## gas-phase dissociation HfCl2(OEt) → HfCl2 + OEt
ωB97M-V//ωB97X-D3(BJ) results
remark: not checked against measurements; a structure keeps a stray imaginary mode
bond strength (BDE, 0 K): 5.07 eV

## Ru(PF3)2 → Ru(PF3) + PF3 (gas phase)
r²SCAN-D4//ωB97X-D3(BJ) results
remark: not checked against measurements; a ground state's spin is unsure
bond strength (BDE, 0 K): 1.87 eV

## gas-phase dissociation GeCl3(NEtMe) → GeCl2(NEtMe) + Cl
PBE0-D3(BJ)//ωB97X-D3(BJ) results
remark: not checked against measurements
bond strength (BDE, 0 K): 3.69 eV

## reaction RuO2(OH)(g) → RuO(OH)(g) + O(g)
PBE0-D3(BJ)//ωB97X-D3(BJ) results
remark: not checked against measurements; a ground state's spin is unsure
bond strength (BDE, 0 K): 4.67 eV

## the gas-phase dissociation Mo(EtCp)H2 → Mo(EtCp)H + H
r²SCAN-D4//ωB97X-D3(BJ) results
remark: not checked against measurements; a ground state's spin is unsure
bond strength (BDE, 0 K): 2.85 eV

## the gas-phase dissociation AgCl(N2) → AgCl + N2
PBE0-D3(BJ)//ωB97X-D3(BJ) results
remark: not checked against measurements
bond strength (BDE, 0 K): 0.54 eV

## gas-phase dissociation GeMe(OH) → Ge(OH) + CH3
ωB97M-V//ωB97X-D3(BJ) results
remark: not checked against measurements
bond strength (BDE, 0 K): 2.78 eV

## the gas-phase dissociation TaCl3(OtBu) → TaCl3 + OtBu
PBE0-D3(BJ)//ωB97X-D3(BJ) results
remark: not checked against measurements; a ground state's spin is unsure
bond strength (BDE, 0 K): 4.65 eV

## gas-phase dissociation C2HF3 → CF2=CH + F, parent molecule: trifluoroethylene
CCSD(T)//ωB97X-D3(BJ) results
remark: not checked against measurements
bond strength (BDE, 0 K): 5.11 eV

## gas-phase dissociation HfCl(NMe2)2 → HfCl(NMe2) + NMe2
PBE0-D3(BJ)//ωB97X-D3(BJ) results
remark: not checked against measurements; the spin-orbit correction may lower a closed shell slightly too much
bond strength (BDE, 0 K): 3.96 eV

## reaction Si(SiH3)Cl(g) → Si(SiH3)(g) + Cl(g)
r²SCAN-D4//ωB97X-D3(BJ) results
remark: not checked against measurements
bond strength (BDE, 0 K): 4.29 eV

## SiCl3(NH2) → SiCl3 + NH2 (gas phase)
B2GP-PLYP-D3(BJ)//ωB97X-D3(BJ) results
remark: not checked against measurements
bond strength (BDE, 0 K): 4.62 eV

## gas-phase dissociation InMe2(GeH3) → InMe2 + GeH3
B2GP-PLYP-D3(BJ)//ωB97X-D3(BJ) results
remark: not checked against measurements
bond strength (BDE, 0 K): 2.67 eV

## the gas-phase dissociation SiMe(SH) → Si(SH) + CH3
CCSD(T)//ωB97X-D3(BJ) results
remark: not checked against measurements
bond strength (BDE, 0 K): 3.05 eV

## gas-phase dissociation SiMe3(OH) → SiMe2(OH) + CH3
B2GP-PLYP-D3(BJ)//ωB97X-D3(BJ) results
remark: not checked against measurements
bond strength (BDE, 0 K): 3.88 eV

## Ru(CO)2(N2) → Ru(CO)(N2) + CO (gas phase)
r²SCAN-D4//ωB97X-D3(BJ) results
remark: not checked against measurements
bond strength (BDE, 0 K): 1.98 eV